| formula | symmetry | theory | hole conductivity effective mass (directional harmonic mean) [m_0] | formation energy referenced to the I-4m2 phases of FrLiHgSe2 and FrLiHgTe2 [meV per atom] |
|---|---|---|---|---|
| FrLiHgTeSe | C2221 | mBEEF | 0.463 | 5.958 |